The neutral V_Ta defect (next to 12 Co, 3 Ta and 1 W) in Ta2NbWCo8 (#156) (36-atom host supercell) was studied in HSEsol, where its density of electronic states g(E) within roughly 0.4 eV on either side of the Fermi level equals 0.542 states/eV per atom, its spin polarization near the Fermi level equals -10.03 %, its total spin moment per cell equals 50.87 μB and its largest on-site spin moment equals 2.177 μB.